DFT results

Crystal  Case  Functional  Remark  Result
OH-terminated monoclinic HfO2(-111) (2.3 terminal and 2.3 bridging OH nm⁻²)  reaction O-H* + RuCp2 → O-Ru(C5H5)* + CpH (RuCp2 = bis(cyclopentadienyl)ruthenium), 1.31 nm² cell, gas at 10 Pa  transition-state theory on r2SCAN+rVV10  this method missed its lab check on sticking probabilities; an upper limit; the reference surface relaxed to a lower form  log10 of the net rate per site in s⁻¹, ignoring competing reactions (150 °C) -13.9; log10 of the net rate per site in s⁻¹, ignoring competing reactions (250 °C) -11.3; log10 of the net rate per site in s⁻¹, ignoring competing reactions (350 °C) -9.6; log10 of the net rate per site in s⁻¹, ignoring competing reactions (450 °C) -8.3
amorphous Al2O3 with 7.2 OH per nm²  reaction Mo(CO)6 → Mo(CO)5* + CO at a full inhibitor layer of trimethoxy(phenyl)silane (bound by SiPh(OMe)3 + H* → SiC8H11O2* + CH4O; 1.8 per nm²), less one molecule per cell,, 1.11 nm² cell, gas at 10 Pa  transition-state theory on ωB97M-V//r2SCAN+rVV10  not checked against measurements; one patch of a glass that a learned potential made; the slab has a lower form; with estimated vibrations  log10 of the net rate per site in s⁻¹, ignoring competing reactions (150 °C) -5.2; log10 of the net rate per site in s⁻¹, ignoring competing reactions (250 °C) -4.3; log10 of the net rate per site in s⁻¹, ignoring competing reactions (350 °C) -3.6